PdIr<sub>3</sub>Sr<sub>2</sub>Si<sub>4</sub> in P-4m2, no. 115 by DFT-r2SCAN -> plasma frequency 3.85 eV, Fermi-surface rms average of v<sub>F</sub> 4.06 ×10⁵ m/s, resistivity–mean free path product (ρλ) 14.7 ×10⁻¹⁶ Ω m², smallest principal plasma frequency 1.84 eV, maximum Drude plasma frequency 4.53 eV, best-axis ρλ 10.9 ×10⁻¹⁶ Ω m²